{"formula": "a shorted capacitor of tetragonal (P4mm) KNbO3 (001) between Ir(001) electrodes", "case": "16 cation planes thick, ending in NbO2 below and KO above, fcc Ir strained to fit the film, abrupt single-domain model", "xc": "r2SCAN+rVV10", "remark": "not checked against measurements", "lower principal strain of the electrode to fit the film (positive if tensile) [%]": 3.2, "higher principal strain of the electrode to fit the film (positive if tensile) [%]": 3.2}
{"formula": "shorted capacitor of monoclinic (P21/c) ZrO2 (001) between RuAl(110) electrodes", "case": "8 cation planes thick, clamped to the polar phase's lattice, twofold axis a along the polar phase's long axis, CsCl-type RuAl strained to fit the film, abrupt single-domain model", "xc": "r2SCAN+rVV10", "remark": "not checked against measurements", "lower principal strain of the electrode to fit the film (positive if tensile) [%]": 2.1, "higher principal strain of the electrode to fit the film (positive if tensile) [%]": 3.9}